First-principles data

monoclinic Mg₂Ge₃O₈(100) slab (C2/m), 14.6 Å thick layer / GGA-PBEsol / electron affinity χ 2.28 eV